Simulation summary

crystal	space group	system	functional	remark	result
HfZrO4	No. 7	Y_Zr-Va_O pair, ordered alloy phase	HSE06 hybrid DFT	shallow levels aren't counted	most positive stable net charge 2 e; min. stable charge state -3 e
ε-Co3N	-	neutral point defect Va_N, μ_N at the N-rich limit	r2SCAN meta-GGA	-	ΔE_f -0.2 eV
alpha-SnSe	-	point defect Sn_i	HSE06 hybrid DFT	further charges may be stable	(2+/0) charge transition level above the VBM 0.80 eV; (2+/0) charge transition level below the CBM 0.24 eV
NiAs-type MgTe (10-10) surface	-	Te-terminated, with 2 Mg beneath, from the bulk band edges	HSE06 hybrid DFT	-	electron affinity 4.6 eV
pyrite-type PtP2	No. 205	point defect N_P, in the growth regime where the defect forms most readily	r2SCAN with HSE06 band edges	-	defect formation energy at the valence band maximum (q = 0) 2.41 eV
ScTaGe (100) surface	No. 129	ScTaGe-terminated, with ScTaGe beneath	r2SCAN meta-GGA	-	work function 3.8 eV
double perovskite Sr2MgMoO6	No. 87	point defect Mn_Mg	r2SCAN with HSE06 band edges	-	(2+/1+) charge transition level above the VBM 2.91 eV; (2+/1+) charge transition level below the CBM 0.63 eV; (1+/0) charge transition level above the VBM 2.99 eV; (1+/0) charge transition level below the CBM 0.55 eV
Sc4GeTe4 (101) surface	No. 12	terminated by ScTe2 (out of Sc4GeTe4), with Sc3GeTe2 (out of Sc4GeTe4) and Sc4GeTe4 beneath	r2SCAN+rVV10	-	mean of the two principal surface stresses (tension positive) 0.0 N/m
yttrium aluminium monoclinic (Y4Al2O9)	-	point defect O_i, in the growth regime where the defect forms most readily	r2SCAN with HSE06 band edges	further charges may be stable	defect formation energy at the valence band maximum (q = +2) 0.27 eV; defect formation energy at the valence band maximum (q = +1) 0.70 eV; defect formation energy at the valence band maximum (q = 0) 1.81 eV; defect formation energy at the valence band maximum (q = -1) 4.13 eV; defect formation energy at the valence band maximum (q = -2) 6.40 eV
CaGeSiO5	No. 15	point defect Li_Ca	r2SCAN with HSE06 band edges	further charges may be stable	ZPL (e⁻ capture at q = 0) 4.17 eV; structural relaxation energy after a defect of charge 0 captures an electron 1.39 eV; mean phonon energy ħω for electron capture at q = 0 68 meV; S (Huang–Rhys, lower bound) for e⁻ capture at q = 0 20.5; classical activation energy for non-radiative electron capture by a centre of charge 0 1.40 eV; free-to-bound emission peak (radiative electron capture, initial q = 0) 2.79 eV
alumotantite (AlTaO4)	-	point defect Ni_Ta	r2SCAN with HSE06 band edges	further charges may be stable	(1+/1−) charge transition level above the VBM 1.19 eV; (1+/1−) charge transition level below the CBM 3.76 eV; (1−/2−) charge transition level above the VBM 1.73 eV; (1−/2−) charge transition level below the CBM 3.23 eV; (2−/3−) charge transition level above the VBM 2.32 eV; (2−/3−) charge transition level below the CBM 2.64 eV
ZnGa2SiAs4	No. 121	point defect C_As, in the growth regime where the defect forms most readily	r2SCAN with HSE06 band edges	-	defect formation energy at the valence band maximum (q = 0) 2.75 eV; defect formation energy at the valence band maximum (q = -1) 2.77 eV